DFT results

A (100) slab of Ag₂CuSbTe₄ (space group I4̄2m) (9.3 Å thin film) was studied in r²SCAN, where its surface energy equals 0.38 J/m2.

Within HSE, a neutral Zr-on-Pd antisite (Zr_Pd) in ZrPdIn₅ (space group P4/mmm) (calculated in a cell of 28 atoms) is found to have a density of states within about 0.4 eV of the Fermi level of 0.397 states/eV per atom.

Within GGA-PBEsol, MnCdAl4O8 (space group F-43m) is found to have a bulk modulus of 191 GPa.

Within r2SCAN+rVV10, a Ru substitutional on Fe (Ru_Fe) in cubic perovskite SrFeO₃ (1/7 substitution) is found to have a density of states within about 0.4 eV of the Fermi level of 0.172 states/eV per atom, a spin polarisation near the Fermi level of 5.32 %, a net spin moment of the cell of 26.89 μB and a largest spin moment on one atom of 3.345 μB.

Within r2SCAN+rVV10, Pd substituting for Ni in CaNiN (space group P42/mmc) (25% Pd) is found to have a density of states within about 0.4 eV of the Fermi level of 0.468 states/eV per atom.

A Li substitutional on Ag (Li_Ag) in YRhAuAg (space group Pmmm) (1/8 substitution) was studied in PET-OMat-S (machine-learned potential), where its substitution energy equals -0.20 eV.

The (100) surface of CaLa2Ni2 (space group Cmmm) (8.3 Å film) was studied in r2SCAN+rVV10 (remark: doubtful: the cells may differ in a second way, such as a distortion that only some of them made, so their differences needn't come from the stated change), where its work function equals 2.42 eV.

Within AM05, Mo substituting for Ga in chalcopyrite CuGaSe2 (space group I-42d) (25% Mo) is found to have a net spin moment of the cell of 0.928 μB and a largest spin moment on one atom of 0.732 μB.